chalcopyrite BeSnAs2, (110) slab | r2SCAN meta-GGA (remark: on (110), next to As and Sn) | barrier to splitting gaseous H2 in r2SCAN: 0.361 eV | energy of H2's fragments side by side in r2SCAN: -0.84 eV | transition-state energy for splitting H2 in r2SCAN: 0.36 eV
tetragonal Ca5Ge3 (space group I4/mcm), (112) slab | r2SCAN meta-GGA (remark: on (112), with the saddle 0.11 eV below the gas) | barrier to splitting gaseous H2 in r2SCAN: 0 eV
cubic Y4Ge3 (space group I-43d), (211) slab | r2SCAN meta-GGA (remark: on the first side of (211), with the saddle 0.03 eV below the gas) | barrier to splitting gaseous H2 in r2SCAN: 0 eV
FeSi-type PdGa, (100) slab | r2SCAN meta-GGA (remark: on (100), next to Pd) | barrier to splitting gaseous H2 in r2SCAN: 0.42 eV | barrier to splitting adsorbed H2 in r2SCAN: 0.58 eV | transition-state energy for splitting H2 in r2SCAN: 0.42 eV